Calculated properties

r²SCAN predicts that CoSn2Si2 [C2/m] has an E$_{f}$ of -0.15 eV per atom.

r²SCAN predicts that As$_{2}$Hf$_{3}$Sb [P6$_{3}$/mmc, #194] has a theoretical VBM–CBM gap of 0.00 eV.

r2SCAN+rVV10 predicts that GaSnTe [R-3m, #166] has an E$_{f}$ of -0.20 eV per atom.

r²SCAN predicts that B$_{3}$C$_{2}$Os$_{2}$Re$_{2}$Sc [P6$_{3}$/mmc, #194] (along: 0 0 1) has an ideal tensile strength in the [001] direction of 56.6 GPa and an elongation at peak tensile stress of 20 %.

r²SCAN predicts that Ca$_{3}$HfO$_{5}$ [C2/m, #12] has an E$_{f}$ of -3.35 eV per atom.

r²SCAN gives NbO$_{3}$Sc [Pbca, #61] a volume per atom of 12.1 Å³ per atom.

r²SCAN gives O$_{7}$V$_{2}$Zn$_{2}$ [P-1, #2] a density of 4.06 g/cm³ and a cohesive energy (E$_{coh}$) of 5.16 eV per atom.

r²SCAN gives BBeCo [Pna2$_{1}$, #33] a volume per atom of 7.7 Å³ per atom.

r²SCAN predicts that Al$_{6}$Mn$_{6}$NbSi$_{8}$ [I4/mmm, #139] has a bulk modulus B$_{0}$ of 185 GPa.

the RPA on a second structure type (on r2SCAN's orbitals) predicts that HNZr [P-62m, #189] has a relative energy ΔE of the ZrBeSi structure type (RPA) of 112 meV per atom.

r2SCAN+rVV10 gives Br$_{2}$ILa [P2$_{1}$/m, #11] a volume per atom of 33.3 Å³ per atom.

r2SCAN+rVV10 gives Mg$_{3}$(PO$_{4}$)$_{2}$·8H$_{2}$O [C2/m, #12] a bulk modulus B$_{0}$ of 52 GPa.

r²SCAN gives B$_{12}$H$_{9}$Mg [P1, #1] a modulus of elasticity in shear of 15 GPa and a modulus of elasticity in tension of 37 GPa.

r2SCAN+rVV10 predicts that CrCs$_{8}$FN$_{9}$O$_{5}$ [P1, #1] has an energy relative to competing phases of 30 meV per atom.

r²SCAN gives LuRu$_{2}$Sb [Fm-3m, #225] a bulk modulus B$_{0}$ of 185 GPa.

r²SCAN gives orthorhombic La$_{2}$O$_{7}$Ti$_{2}$ [Cmc2$_{1}$, #36] a density of 5.78 g/cm³, an energy relative to competing phases of 7 meV per atom and a cohesive energy (E$_{coh}$) of 7.01 eV per atom. In the lab, La2O7Ti2 (P21) shows a density of 5.6 g/cm³.

r2SCAN+rVV10 gives the (11-22) surface of Sc2MnCo3 [P63/mmc] a work function Φ of 3.76 eV.

r²SCAN predicts that BiRh$_{2}$Si$_{3}$ [P2$_{1}$/m, #11] has a density of 7.88 g/cm³, an energy relative to competing phases of 99 meV per atom, a cohesive energy (E$_{coh}$) of 5.00 eV per atom and a DOS at E$_{F}$ of 0.34 per eV per atom.

r²SCAN predicts that Ag2PtO3 [C2/m] has an E$_{f}$ of -0.35 eV per atom.

r2SCAN+U gives CuMoO$_{3}$ [R-3c, #167] a largest site-resolved magnetic moment of 0.85 μ_B, a magnetic polarization J of 0.22 T, an abs(P(E$_{F}$)) of 100 % and an energy change from FM to the most stable non-FM ordering of 12 meV per magnetic atom.

r²SCAN predicts that Al$_{2}$Si$_{2}$Sn [I4$_{1}$/amd, #141] has a theoretical VBM–CBM gap of 0.00 eV.

r2SCAN+rVV10 predicts that Al$_{3}$NTe$_{3}$ [P1, #1] has a magnetic moment per atom of 0.00 Bohr magnetons per atom.

r2SCAN+U gives YMnO2(BO3) [P3] a largest site-resolved magnetic moment of 2.79 μ_B, a magnetic polarization J of 0.00 T and an energy change from FM to the most stable non-FM ordering of -8 meV per magnetic atom.

r2SCAN+U predicts that MnO$_{6}$SrW [P2$_{1}$/m, #11] (remark: the magnetic order is undecided) has a magnetic moment per atom of 0.33 Bohr magnetons per atom.

HSE predicts that Ag$_{2}$K$_{8}$MoS$_{8}$ [Cc, #9] has a theoretical minimum direct band gap of 1.57 eV and a theoretical SOC-corrected band gap of 1.55 eV.

r2SCAN+rVV10 predicts that LaY2P3 [P-3m1] has an E$_{f}$ of -1.85 eV per atom.

r²SCAN predicts that the (001) surface of tetragonal BaC2 [I4/mmm] has an E$_{surf}$ of 0.38 J/m².

r2SCAN+rVV10 gives BiIrSe$_{5}$Y [C2/m, #12] an E$_{f}$ of -0.93 eV per atom.

r2SCAN+rVV10 predicts that BiIn$_{2}$O$_{6}$Y [P2$_{1}$/m, #11] has a density of 7.85 g/cm³, an energy relative to competing phases of 39 meV per atom and a cohesive energy (E$_{coh}$) of 5.17 eV per atom.

r²SCAN gives ordered ScAs$_{0.5}$P$_{0.5}$ [R-3m, #166] a density of 4.14 g/cm³, an energy relative to competing phases of 3 meV per atom, a cohesive energy (E$_{coh}$) of 5.22 eV per atom and a DOS at E$_{F}$ of 0.11 per eV per atom.

GGA-PBEsol gives Ti2Mn4NiAl3 [R-3m] an E$_{f}$ of -0.34 eV per atom.

PBEsol+DMFT at 600 K with a fixed double counting, paramagnetic gives MnRu3Si4 [P21] a DMFT gap in the paramagnetic phase of 0.0 eV, a DFT+DMFT mass enhancement factor of 2.01, a Sommerfeld parameter γ per f.u. in dynamical mean-field theory (DMFT) of 25.9 mJ/(mol K²), an instantaneous local moment from dynamical mean-field theory of 2.26 μ_B and a long-time μ$_{loc}$ (DMFT) of 1.30 μ_B.